{"formula": "underdense amorphous InGaZnO4 of density 5.53 g/cm³", "case": "O atom (bonded to 3 Ga; 2.78 Å from the defect) at an O vacancy (charge 0; the missing O was bonded to 1 Ga and 3 Zn; nearest metals Zn at 1.7 Å, Ga at 1.8 Å, Zn at 2.2 Å, Zn at 3.3 Å and Zn at 3.5 Å)", "xc": "r2SCAN meta-GGA", "remark": "not checked against measurements; a learned potential made the glass; with the core hole its sign may differ", "initial-state chemical shift of the O 1s binding energy from its mean in the defect-free film [eV]": -0.13, "initial-state O 1s core-level shift (CLS) from the same atom's binding energy in the pristine structure [eV]": -0.02}